Simulation summary

When a neutral Sn antisite on the Ti site (next to 4 S and 2 Se) in a sheet of SnTiS3Se (36-atom supercell, elemental reference states) is calculated with PBEsol, the formation energy is 2.81 eV.

When the neutral Ga vacancy in tetragonal GaCuSrSi2 [I-4m2] (25-atom supercell, elemental reference states) is calculated with r2SCAN+D4, the formation energy is 0.65 eV.